Calculated properties

When ordered ZrPtSn₀.₅Ge₀.₅ (No. 6) is calculated with DFT-r2SCAN, the formation energy per atom is -1.1 eV per atom.

When Au₄Al (No. 65) is calculated with DFT-r2SCAN, the formation energy per atom is -0.2 eV per atom.

When Sr₂AtO₆H (No. 1) is calculated with DFT-r2SCAN, the formation energy per atom is -1.6 eV per atom.

When Sc₃IrZn₃Ge₂ (No. 189) is calculated with DFT-r2SCAN, the formation energy per atom is -0.7 eV per atom.

We ran r²SCAN+rVV10 on LiGaCl₄ (lithium tetrachlorogallate) (No. 82) and found that its formation energy per atom is -1.7 eV per atom.

We ran DFT-r2SCAN on ordered Ba₀.₅Sr₀.₅GaGe (No. 194) and found that its formation energy per atom is -0.6 eV per atom.

When Cs₄TlNp₃O₁₂ (No. 229) is calculated with DFT-r2SCAN, the formation energy per atom is -2.6 eV per atom.

We ran DFT-r2SCAN on Ti₂NbPt₉ (No. 123) and found that its formation energy per atom is -0.8 eV per atom.